{"compound": "phosphosilicate glass (P/Si molar ratio 0.125, simulated as Si32P4O74)", "system": "reaction Si-O + H2S → Si-SH + H-O of one molecule with one Si-O bond, for one representative 1.62 Å Si–O bond, attacked Si coordinated by 4 O, leaving O by 2 Si, Si–O–Si angle 141°", "method": "r2SCAN+rVV10", "remark": "not checked against measurements; the glass is a bond-switching model", "E(pre-reaction complex) − E(empty glass) − E(free molecule) [eV]": 0.41}